Calculated properties

- Hf3Al3C5 [P63/mmc]: r²SCAN reflectance trough wavelength 520 nm, reflectivity at the dip 24 %